Simulation summary

At the ωB97M-V//r2SCAN+rVV10 with a CCSD(T) cluster correction level, the reaction O-H* + AlMe2(OiPr) → O-AlMe(OiPr)* + CH4 (first ligand exchange) on amorphous SiO2 with 4.1 OH per nm² (1.45 nm² cell) (remark: not checked against measurements; includes a rearrangement after desorption; one patch of a glass that a learned potential made; the reference surface relaxed to a lower form) shows a desorption energy of the gas-phase product of -0.76 eV.